amorphous phase of SiO₂, one Kr atom, at one supercell's bottleneck, ringed by 9 Si and 9 O atoms and centred 2.58 Å from the nearest atom of the empty host, with a closest Kr–O contact of 2.84 Å / PBE0-D3(BJ) on r²SCAN+rVV10 geometries (remark: not checked against measurements; a learned potential made the glass) / E_a for permeation (highest transition state on the easiest route through the glass vs. the free gas): 0.34 eV / E_a for diffusion (highest transition state on the easiest route through the glass vs. the most stable site): 0.66 eV
a free-standing (01-12) film of 8 cation layers cut from α (corundum, R-3c) Al2O3, indexed on a 4.8 × 4.8 × 13.0 Å cell, with 1 × (O replaced by 2 F) on each face per 24 Å² cell / r²SCAN+rVV10 (remark: not checked against measurements) / average cation Bader charge in cation layer 1 from the surface (averaged over both surfaces): 2.52 e / average cation Bader charge in cation layer 2 from the surface (averaged over both surfaces): 2.52 e / average cation Bader charge in cation layer 3 from the surface (averaged over both surfaces): 2.52 e / average cation Bader charge in cation layer 4 from the surface (averaged over both surfaces): 2.52 e
a-In–Ga–Zn–O with cation ratio In:Ga:Zn = 5:1:6, Zn atom (bonded to 4 O; to 5 O without the defect; 2.27 Å from the defect) at an O vacancy (charge 0; the missing O was bonded to 2 In, 1 Ga and 1 Zn; nearest metals Ga at 1.6 Å, In at 1.8 Å, Zn at 2.3 Å, In at 2.7 Å and In at 3.5 Å) / LAK on r²SCAN geometries (remark: such values missed their lab check; a learned potential made the glass) / ⁶⁷Zn quadrupolar coupling constant C_Q: 42.7 MHz
Ti in place of Hf at the 180° domain wall on (100) in polar orthorhombic (Pca21) HfO2, with the tetragonal pattern reversed and the polar layers in register, charge 0, defect at (0, 0, 0) of the non-polar parent's cell, one defect per 51 Å² of wall, wall moving with oxygen crossing the cation plane / r²SCAN on r²SCAN+rVV10 geometries (remark: not checked against measurements) / activation energy of the single wall step that crosses the defect, taken in the easier direction: 0.019 eV / activation energy for the domain wall to step through the defect (harder direction): 0.135 eV / overall migration barrier of the domain wall past the defect in the easier direction: 0.229 eV / highest overall energy barrier for domain-wall motion past the defect in the harder direction: 0.262 eV / domain-wall motion barrier without the defect, for the same wall area: 0.090 eV